Q: What does DFT-HSE06 give for interstitial O near the interface of amorphous HfO2 on amorphous InGa3Zn2O8 (0.1 Å into the amorphous HfO2 from interface 2, bonded to 1 In + 2 O at charge +2, bonded to 2 Ga + 1 In + 1 Zn at charge -2) (remark: one site in one model; the glass itself may hold the carrier; the defect moves or rebonds away from this site; its depth differs with its charge; this method missed its lab check)?
A: The defect level (+2/+1) above E_V of a-InGa3Zn2O8 is 0.53 eV, the trap level (+2/+1) below E_C of a-InGa3Zn2O8 is 2.33 eV, the defect level (+2/+1) above E_V of a-HfO2 is 0.40 eV and the trap level (+2/+1) below E_C of a-HfO2 is 5.16 eV.

Q: What does HISS give for interstitial O near the a-Al2O3/a-InGa3Zn2O8 interface (in a-InGa3Zn2O8, 5.8 Å from interface 1, bonded to 1 O when q = +2 and to 1 Ga + 2 In + 1 Zn when q = -2) (remark: one site in one model; the defect moves or rebonds away from this site; its depth differs with its charge; the same calculation in HSE06 missed its lab check)?
A: The defect level (0/-2) above E_V of a-InGa3Zn2O8 is 2.20 eV.